interstitial O solute at the 48.9° asymmetric Σ51 GB, (1 -4 0)/(-10 -2 7), in bcc Mo, position 63 in the MLIP stability order of 121 sites (most stable = 1), coverage of 0.81 solute atoms per nm²; RPBE (remark: not checked against measurements); segregation energy from its most stable site in bulk Mo (negative if bound): -1.65 eV